Calculated properties

MACE-MPA-0 (machine-learned potential) run on GaAl4P2Sb2As (C2) finished: ΔH_mix relative to GaAl4P2As3 (Imm2) and GaAl4P2Sb3 (Imm2) = 13.81 meV per atom